Simulation summary

Crystal	Space group	Case	Method	Result
Na₂ZrF₆	Pmn2₁	-	r2SCAN	mass density 3.58 g cm⁻³; energy relative to competing phases 14 meV atom⁻¹; cohesive energy (E_coh) 5.09 eV per atom
DyMg₃	Fm-3m	-	r2SCAN	mass density 4.04 g cm⁻³; energy relative to competing phases -22 meV atom⁻¹; electronic DOS g(EF) 0.46 per eV per atom
Y₂Ru₂I	P-6m2	-	r2SCAN	mass density 6.35 g cm⁻³; cohesive energy (E_coh) 5.06 eV per atom; electronic DOS g(EF) 0.549 per eV per atom
BiSb₃Se₆	Pmc2₁	-	r2SCAN+rVV10	mass density 6.24 g cm⁻³; energy relative to competing phases 5 meV atom⁻¹; cohesive energy (E_coh) 3.04 eV per atom
GaRhCl6	R-3	no spin	r2SCAN	mass density 3.88 g cm⁻³; cohesive energy (E_coh) 2.93 eV per atom
GaAlPS	P-3m1	-	optB86b-vdW	mass density 3.12 g cm⁻³; energy relative to competing phases 40 meV atom⁻¹
Li₈HgCd₃Cl₁₆	Pm	-	r2SCAN+rVV10	mass density 3.37 g cm⁻³; energy relative to competing phases 30 meV atom⁻¹; cohesive energy (E_coh) 3.12 eV per atom
Mg₂NiBeSi₂	Pmn2₁	-	r2SCAN	mass density 3.35 g cm⁻³; cohesive energy (E_coh) 3.73 eV per atom; electronic DOS g(EF) 0.348 per eV per atom